{"compound": "ScPdPtAu", "space_group": "I-4m2", "method": "r²SCAN", "ρλ figure of merit along the worst transport axis [×10⁻¹⁶ Ω m²]": 22.1}
{"compound": "monoclinic TaPdPt3", "space_group": "C2/c", "method": "r²SCAN", "L* (CIELAB colour)": 78, "CIE a*": 1, "CIE 1976 b* coordinate": 0.00, "metric chroma C*ab": 1}
{"compound": "BaSr2Ge3S9", "space_group": "P-1", "method": "r2SCAN+rVV10", "bulk elastic modulus [GPa]": 28}
{"compound": "Rh2Ga13", "space_group": "P-1", "method": "r²SCAN", "ρλ figure of merit along the worst transport axis [×10⁻¹⁶ Ω m²]": 45.6}